DFT (LDA) gives ordered Hf$_{0.5}$Ti$_{0.5}$I$_4$ in P2 a computed direct band gap of 1.043 eV. PBE+D3(BJ) predicts that Bi1 S4 V1 in P2/m (ε$_{biax}$ = +3% in the (100) plane) has an atomic volume of 21 Å³/atom. DFT-PBEsol predicts that Cu1 Hg4 P3 in P$\bar{6}$m2 (under an applied pressure of 1 GPa) has a DOS within ~0.2 eV of E$_F$ of 0.360 states/eV per atom. HSEsol predicts that TlPbI3 in Cmcm (+1.5% shear strain between [001] and [100]) has a computed direct band gap of 2.806 eV. Experimentally, unstrained TlPbI3 (Cmcm) has a band gap of 2.3 eV. GFN1-xTB (tight binding) predicts that NbMo3S8 in P-6m2 (remark: doubtful: it relaxed to a cell whose proportions differ from the given one's by over 8%) has a computed energy gap of 0.0 eV. DFT-PBE predicts that Ca1 F2 Na2 O1 in P4/mmm has an atomic volume of 17 Å³/atom. AM05 gives TiB in Pnma a computed energy gap of 0.0 eV. Experimentally, it has a band gap of 0 eV (a metal, no gap). DFT-r2SCAN predicts that KTlCl2 in P-3m1 (on the lattice of KTlBr2) (remark: without LO-TO splitting) has a highest Γ-point phonon frequency of 132 cm^-1. PET-OMat-S+D3(BJ) (machine-learned potential) gives Ca1 Cd1 O4 Zn2 in Amm2 (ε$_{biax}$ = +1.5% in the (010) plane) an atomic volume of 15 Å³/atom. DFT (LDA) predicts that hexagonal WO$_3$ in P6/mmm has a compression modulus of 194 GPa. In the lab, WO3 (P21/c) shows a bulk modulus of 27 GPa. PBE+U gives La1 Mn1 Na1 O4 in P4/nmm a lattice parameter a of 3.750 Å and a lattice parameter c of 12.93 Å. DFT-PBEsol predicts that Bi2 Ga2 In1 P1 in I$\bar{4}$m2 (uniaxial strain ∥ [100]: +1%) has a DOS within ~0.2 eV of E$_F$ of 0.151 states/eV per atom, a strain energy E$_s$ of 0.328 meV atom⁻¹ and a longitudinal stress in uniaxial tension (+) or compression (−) of 0.413 GPa.